Calculated properties

Task: estimate the HSE06 result for Ga4Co2Fe (#139) (remark: doubtful: the cells may be in different spin or electronic states, so their differences needn't come from the stated change).
Answer: N(E) within ~0.4 eV of EF 0.308 states/eV per atom

Task: estimate the rSCAN result for CaLaPb6 (Fm-3m).
Answer: N(E) within ~0.4 eV of EF 0.496 states/eV per atom

Task: estimate the v2-sregTM result for Ti2ZrHf3N6 (#123).
Answer: N(E) within ~0.4 eV of EF 0.382 states/eV per atom

Task: estimate the LDA result for CSi3 (P2/m).
Answer: N(E) within ~0.4 eV of EF 0.165 states/eV per atom and frequency of the highest optical mode at Γ in the computed cell 844.4 cm⁻¹

Task: estimate the LDA result for Tl4Hg3CdCl4 (#121).
Answer: N(E) within ~0.4 eV of EF 0.087 states/eV per atom

Q: What does r2SCAN give for V6Mo3ZnSn2 (Immm) (remark: doubtful)?
A: The N(E) within ~0.4 eV of EF is 0.826 states/eV per atom, the spin polarization around the Fermi energy is 35.88 % and the maximum spin magnetic moment on a single atom is 1.705 μ_B.

Q: What does HSE06 give for GaNi2Ca2 (#12)?
A: The N(E) within ~0.4 eV of EF is 0.394 states/eV per atom.

Task: estimate the r2SCAN result for FeGaLa6O2 (#225) (remark: not the ground state).
Answer: N(E) within ~0.4 eV of EF 0.960 states/eV per atom, spin polarization around the Fermi energy -21.55 % and maximum spin magnetic moment on a single atom 3.560 μ_B

Task: estimate the HSE06 result for In3Pd3Pt3Sc2Zr (#44) (biaxially strained by +1% in the (100) plane).
Answer: N(E) within ~0.4 eV of EF 0.406 states/eV per atom, elastic strain energy 2.443 meV/atom and ⟨σ∥⟩ (tension positive) 2.160 GPa

Task: estimate the LDA (VWN) result for Mo2WTiSi8 (#123).
Answer: N(E) within ~0.4 eV of EF 0.236 states/eV per atom

Task: estimate the r2SCAN result for Ta4Nb4NiPd3 (I4mm).
Answer: N(E) within ~0.4 eV of EF 0.757 states/eV per atom and energy of mixing ΔE_mix (reference states: TaNbPd and TaNbNi, both in space group P4/nmm) 11.56 meV/atom

Task: estimate the HSEsol result for Pt3Ru6NbTa2 (#12).
Answer: N(E) within ~0.4 eV of EF 0.465 states/eV per atom